wurtzite AlN (space group P63mc), Fe on Al's site, charge -1, spin 2, about Cs symmetry, nucleus: Al with 4 N at 1.86 to 1.90 Å, 3.05 Å from the atom with the most spin; r2SCAN on HSE06 geometries; ²⁷Al C$_{Q}$: -2.12 MHz; integrated spin magnetization in the atom's Voronoi volume: 0.007 electrons